Simulation summary

bilayer with GaS on top of SbI3; r²SCAN+rVV10 with HSE06 band edges (remark: this method failed a lab check: barrier for holes); valence-band edge of SbI3 above that of GaS 0.371 eV
SrHg(100) (Pm-3m) on Ba2NF(10-14) (R-3m); r²SCAN+rVV10 with HSE06 band edges (remark: this method failed a lab check: a barrier's change between two metals on one substrate); Φ_Bn 0.779 eV; Φ_Bp 1.06 eV
Fm-3m Ag(100) on Cmcm AgCuS(110), fit 3; r²SCAN+rVV10 (remark: this method failed a lab check: work of separation); work of separation per unit area 1.35 J m⁻²
SnWO4(010) (Pnna)/CaNb2O4(010) (Pbcm) heterostructure; r²SCAN+rVV10 with HSE06 band edges; valence-band edge of SnWO4 above that of CaNb2O4 -1.79 eV; conduction-band edge of SnWO4 above that of CaNb2O4 -2.11 eV